DFT results

At the DFT-PBEsol level, Hf2InC MAX phase (uniaxially strained by -3% along [1-100]) shows a density of states within about 0.2 eV of the Fermi level of 0.251 states/eV per atom, an energy relative to the unstrained cell of 13.74 meV/atom and a uniaxial stress, positive in tension of -8.559 GPa.